Computed values

Crystal & Space group & Functional & Result \\
\hline
YNiZn4 intermetallic & P-6m2, hexagonal & r²SCAN & V/N 16.0 A^3/atom \\
cesium iron hydride Cs2FeH8 & I-42m, tetragonal & HSE06 & calculated smallest direct gap 4.38 eV \\